Calculations on an In atom (bonded to 6 O; 3.65 Å from the defect) at an O vacancy holding one H (charge +1; as H on metal; the missing O was bonded to 4 In; nearest metals In at 2.0 Å, In at 2.3 Å, In at 2.6 Å, In at 2.7 Å and Ga at 3.4 Å) in amorphous In-Ga-Zn oxide (In:Ga:Zn = 10:1:1) with r²SCAN (remark: not checked against measurements; a learned potential made the glass; without the cell's charged background, about 0.2 eV higher per unit of positive charge; with the core hole its sign may differ) yield an initial-state In 1s binding-energy shift (relative to its element's mean in the defect-free film) of -0.03 eV and an initial-state In 1s binding-energy shift (relative to the same atom without the defect) of 0.01 eV.
Calculations on an In atom (bonded to 4 O; to 5 O without the defect; 2.57 Å from the defect) at an O vacancy (charge +2; the missing O was bonded to 3 In and 1 Ga; nearest metals In at 1.7 Å, Ga at 2.5 Å, In at 2.5 Å, In at 2.6 Å and Zn at 3.0 Å) in amorphous InGaZnO4 of low density (5.53 g/cm³) with r²SCAN (remark: not checked against measurements; a learned potential made the glass; includes a lasting rearrangement of the glass; without the cell's charged background, about 0.2 eV higher per unit of positive charge; with the core hole its sign may differ) yield an initial-state In 1s binding-energy shift (relative to its element's mean in the defect-free film) of 0.25 eV and an initial-state In 1s binding-energy shift (relative to the same atom without the defect) of 0.13 eV.
Calculations on an In atom (bonded to 5 O; 2.52 Å from the defect) at interstitial H (charge -1; as a hydroxyl; nearest metals Zn at 2.3 Å, Ga at 2.5 Å, In at 2.5 Å, Zn at 2.7 Å and Ga at 2.8 Å) in a-InGaZnO (In:Ga:Zn = 4:1:1) with r²SCAN (remark: not checked against measurements; a learned potential made the glass; it may ionize in a larger cell; metals trap two of the electrons, and in HSE06 such forms are almost never as stable as charge +1; without the cell's charged background, about 0.2 eV higher per unit of positive charge; with the core hole its sign may differ) yield an initial-state In 1s binding-energy shift (relative to its element's mean in the defect-free film) of 0.18 eV and an initial-state In 1s binding-energy shift (relative to the same atom without the defect) of -0.07 eV.
With r²SCAN, we obtain for an In atom (bonded to 6 O; 2.61 Å from the defect) at interstitial H (charge +1; as a hydroxyl; nearest metals Zn at 2.2 Å, Ga at 2.4 Å, Zn at 2.4 Å, In at 2.6 Å and In at 2.8 Å) in amorphous In-Ga-Zn oxide (In:Ga:Zn = 2:1:1) (remark: not checked against measurements; a learned potential made the glass; without the cell's charged background, about 0.2 eV higher per unit of positive charge; with the core hole its sign may differ) an initial-state In 1s binding-energy shift (relative to its element's mean in the defect-free film) of -0.20 eV and an initial-state In 1s binding-energy shift (relative to the same atom without the defect) of 0.38 eV.
Calculations on an In atom (bonded to 4 O and 1 H; to 5 O without the defect; 1.90 Å from the defect) at an O vacancy holding one H (charge +1; as H on metal; the missing O was bonded to 1 In and 3 Zn; nearest metals Zn at 1.8 Å, In at 2.1 Å, Zn at 2.3 Å, Zn at 2.5 Å and Zn at 3.6 Å) in a-InGaZnO (In:Ga:Zn = 1:1:2) with r²SCAN (remark: not checked against measurements; a learned potential made the glass; without the cell's charged background, about 0.2 eV higher per unit of positive charge; with the core hole its sign may differ) yield an initial-state In 1s binding-energy shift (relative to its element's mean in the defect-free film) of 0.61 eV and an initial-state In 1s binding-energy shift (relative to the same atom without the defect) of 0.61 eV.
With r²SCAN, we obtain for an In atom (bonded to 5 O; 2.57 Å from the defect) at an O vacancy holding two H (charge +2; as one H on metal and a hydroxyl; the missing O was bonded to 3 In; nearest metals In at 2.0 Å, In at 2.3 Å, In at 2.6 Å, In at 2.9 Å and In at 3.3 Å) in amorphous In-Ga-Zn oxide (In:Ga:Zn = 5:1:6) (remark: not checked against measurements; a learned potential made the glass; without the cell's charged background, about 0.2 eV higher per unit of positive charge; with the core hole its sign may differ) an initial-state In 1s binding-energy shift (relative to its element's mean in the defect-free film) of 0.60 eV and an initial-state In 1s binding-energy shift (relative to the same atom without the defect) of 0.69 eV.
Calculations on an In atom (bonded to 5 O; 2.76 Å from the defect) at interstitial H (charge -1; as a hydroxyl; nearest metals Zn at 2.3 Å, Zn at 2.5 Å, In at 2.8 Å, In at 2.8 Å and Zn at 2.9 Å) in a-InGaZnO (In:Ga:Zn = 3:1:2) with r²SCAN (remark: not checked against measurements; a learned potential made the glass; it may ionize in a larger cell; metals trap two of the electrons, and in HSE06 such forms are almost never as stable as charge +1; without the cell's charged background, about 0.2 eV higher per unit of positive charge; with the core hole its sign may differ) yield an initial-state In 1s binding-energy shift (relative to its element's mean in the defect-free film) of 0.46 eV and an initial-state In 1s binding-energy shift (relative to the same atom without the defect) of 0.13 eV.
Calculations on an In atom (bonded to 5 O; to 4 O without the defect; 3.46 Å from the defect) at interstitial H (charge +1; as a hydroxyl; nearest metals In at 2.7 Å, In at 2.8 Å, In at 3.1 Å, In at 3.2 Å and In at 3.2 Å) in amorphous In2O3 with r²SCAN (remark: not checked against measurements; a learned potential made the glass; includes a lasting rearrangement of the glass; without the cell's charged background, about 0.2 eV higher per unit of positive charge; with the core hole its sign may differ) yield an initial-state In 1s binding-energy shift (relative to its element's mean in the defect-free film) of 0.26 eV and an initial-state In 1s binding-energy shift (relative to the same atom without the defect) of 0.14 eV.
Calculations on an In atom (bonded to 5 O; 3.91 Å from the defect) at interstitial H (charge -1; as H on metal; nearest metals In at 1.8 Å, Ga at 2.3 Å, Ga at 2.7 Å, Zn at 2.8 Å and Zn at 3.0 Å) in amorphous In-Ga-Zn oxide (In:Ga:Zn = 4:2:3) with r²SCAN (remark: not checked against measurements; a learned potential made the glass; usually not the lowest form at this charge; without the cell's charged background, about 0.2 eV higher per unit of positive charge; with the core hole its sign may differ) yield an initial-state In 1s binding-energy shift (relative to its element's mean in the defect-free film) of 0.23 eV and an initial-state In 1s binding-energy shift (relative to the same atom without the defect) of 0.13 eV.
With r²SCAN, we obtain for an In atom (bonded to 6 O; 2.57 Å from the defect) at interstitial H (charge +1; as a hydroxyl; nearest metals In at 2.4 Å, Ga at 2.5 Å, In at 2.6 Å, Ga at 3.0 Å and Ga at 3.4 Å) in a-InGaO (In:Ga = 1:5) (remark: not checked against measurements; a learned potential made the glass; without the cell's charged background, about 0.2 eV higher per unit of positive charge; with the core hole its sign may differ) an initial-state In 1s binding-energy shift (relative to its element's mean in the defect-free film) of 0.20 eV and an initial-state In 1s binding-energy shift (relative to the same atom without the defect) of 0.25 eV.
Calculations on an In atom (bonded to 5 O; to 6 O without the defect; 3.15 Å from the defect) at interstitial H (charge -1; as a hydroxyl; nearest metals Zn at 2.4 Å, Zn at 2.4 Å, Zn at 2.6 Å, In at 2.9 Å and In at 3.0 Å) in a-InGaZnO (In:Ga:Zn = 2:1:2) with r²SCAN (remark: not checked against measurements; a learned potential made the glass; it may ionize in a larger cell; metals trap two of the electrons, and in HSE06 such forms are almost never as stable as charge +1; includes a lasting rearrangement of the glass; without the cell's charged background, about 0.2 eV higher per unit of positive charge; with the core hole its sign may differ) yield an initial-state In 1s binding-energy shift (relative to its element's mean in the defect-free film) of 0.15 eV and an initial-state In 1s binding-energy shift (relative to the same atom without the defect) of 0.04 eV.
Calculations on an In atom (with a share of the trapped electrons; neighbours O at 2.13, 2.18, 2.21, 2.22 and 2.62 Å; nearest metal In at 2.93 Å; 2.56 Å from the defect) at interstitial H (charge -1; as a hydroxyl; nearest metals Zn at 2.5 Å, In at 2.6 Å, In at 2.7 Å, Zn at 2.8 Å and In at 2.8 Å) in a-InZnO (In:Zn = 1:1) with r²SCAN (remark: not checked against measurements; a learned potential made the glass; it may ionize in a larger cell; metals trap two of the electrons, and in HSE06 such forms are almost never as stable as charge +1; includes a lasting rearrangement of the glass; without the cell's charged background, about 0.2 eV higher per unit of positive charge; with the core hole its sign may differ) yield an initial-state In 1s binding-energy shift (relative to its element's mean in the defect-free film) of 0.19 eV and an initial-state In 1s binding-energy shift (relative to the same atom without the defect) of 0.39 eV.
With r²SCAN, we obtain for an In atom (with a share of the trapped electrons; neighbours O at 2.15, 2.21, 2.32, 2.44 and 2.62 Å; nearest metal Ga at 2.66 Å; 1.79 Å from the defect) at an O vacancy (charge 0; the missing O was bonded to 3 In and 1 Ga; nearest metals Ga at 1.5 Å, In at 1.8 Å, In at 2.4 Å, In at 3.3 Å and Ga at 3.3 Å) in a-InGaO (In:Ga = 3:1) (remark: not checked against measurements; a learned potential made the glass; with the core hole its sign may differ) an initial-state In 1s binding-energy shift (relative to its element's mean in the defect-free film) of 0.47 eV and an initial-state In 1s binding-energy shift (relative to the same atom without the defect) of 0.39 eV.
With r²SCAN, we obtain for an In atom (bonded to 6 O; 3.90 Å from the defect) at interstitial H (charge +1; as a hydroxyl; nearest metals In at 2.5 Å, Ga at 2.6 Å, In at 2.7 Å, In at 2.7 Å and In at 2.8 Å) in amorphous In-Ga-Zn oxide (In:Ga:Zn = 3:1:1) (remark: not checked against measurements; a learned potential made the glass; without the cell's charged background, about 0.2 eV higher per unit of positive charge; with the core hole its sign may differ) an initial-state In 1s binding-energy shift (relative to its element's mean in the defect-free film) of -0.09 eV and an initial-state In 1s binding-energy shift (relative to the same atom without the defect) of 0.07 eV.